DFT results

With HSE, we obtain for ZnCdTe2 (P-4m2) (remark: doubtful: it includes the strain energy of another functional's geometry) an energy relative to the composition-weighted average of ZnTe and CdTe in their F-43m forms of 9.163 meV per atom. Calculations on Zn3CdTe4 (P-43m) with r²SCAN (remark: doubtful: it includes the strain energy of another functional's geometry) yield an energy relative to the composition-weighted average of ZnTe and CdTe in their F-43m forms of 10.88 meV per atom.